Calculated properties

- Fe3Pt4PdNi4 (space group Pm): DFT (PBEsol) average DOS within approximately ±0.4 eV of the Fermi level 0.968 states/eV per atom, spin polarisation in the vicinity of the Fermi level -52.27 %, maximum spin magnetic moment on a single atom 3.120 μ_B
- Ca3Au8Sn3 (space group P-1), neutral Ca vacancy (next to 11 Au and 5 Sn), 28-atom cell: HSE06 hybrid DFT average DOS within approximately ±0.4 eV of the Fermi level 0.333 states/eV per atom
- W3MoCu2Al10 (space group P4/mmm): r2SCAN meta-GGA average DOS within approximately ±0.4 eV of the Fermi level 0.127 states/eV per atom
- Sc2TeSe (space group P-6m2), neutral He at an interstitial site, 36-atom cell: MS0 average DOS within approximately ±0.4 eV of the Fermi level 0.634 states/eV per atom
- PdAg3 (space group P63/mmc): r²SCAN+SOC average DOS within approximately ±0.4 eV of the Fermi level 0.268 states/eV per atom
- Mo6PtGa (space group Pm-3), neutral Ga-on-Mo antisite, 32-atom cell: optB88-vdW average DOS within approximately ±0.4 eV of the Fermi level 0.723 states/eV per atom
- Hf5Co2Sb (space group Fmmm): r2SCAN meta-GGA average DOS within approximately ±0.4 eV of the Fermi level 0.911 states/eV per atom
- TiMnFePt (space group F-43m), neutral Pt-on-Fe antisite, 32-atom cell: r2SCAN meta-GGA average DOS within approximately ±0.4 eV of the Fermi level 0.440 states/eV per atom, spin polarisation in the vicinity of the Fermi level 32.26 %, total magnetic moment per cell 41.69 μ_B, maximum spin magnetic moment on a single atom 3.728 μ_B
- Ag2Ti2HfS6 (space group P-31m): TM average DOS within approximately ±0.4 eV of the Fermi level 0.572 states/eV per atom
- HfZrN2 (space group P-6m2), neutral Hf vacancy, 48-atom cell: mBEEF average DOS within approximately ±0.4 eV of the Fermi level 0.252 states/eV per atom
- Mg2Y3Al (space group P-3m1), Au-for-Mg substitution, 1 in 12: r2SCAN meta-GGA average DOS within approximately ±0.4 eV of the Fermi level 0.765 states/eV per atom
- PdPtSn (space group P-62m), Bi-for-Sn substitution (next to 6 Pd and 3 Pt), 1 in 9: r²SCAN+SOC average DOS within approximately ±0.4 eV of the Fermi level 0.244 states/eV per atom
- Fe2ZnGa (space group P4/mmm): MGGAC average DOS within approximately ±0.4 eV of the Fermi level 0.493 states/eV per atom, spin polarisation in the vicinity of the Fermi level -35.33 %, maximum spin magnetic moment on a single atom 2.806 μ_B
- LaB2C (space group R-3m), neutral La vacancy (3-fold site), 48-atom cell: vdW-DF average DOS within approximately ±0.4 eV of the Fermi level 0.304 states/eV per atom
- Cd2SnSiAs4 (space group I-42m), Ga-for-Cd substitution, 1 in 8: mBEEF average DOS within approximately ±0.4 eV of the Fermi level 0.135 states/eV per atom
- SrLa3Ti4O12 (space group Pmm2), neutral Sr-on-La antisite (site 3 of 3), 40-atom cell: r2SCAN meta-GGA average DOS within approximately ±0.4 eV of the Fermi level 0.342 states/eV per atom